DFT results

| compound | space group | case | theory | result |
|---|---|---|---|---|
| ordered Ge0.25Si0.75 | Pmn2_1 | (100) surface plane, 7.8 Å thick hydrogen-passivated film | HSE06@PBE | E_vac − E_CBM 3.17 eV |
| Mg5Se2Te3 | C2/m | (100) surface, 9.2 Å film | PBEsol+D3 | calculated band gap 1.56 eV |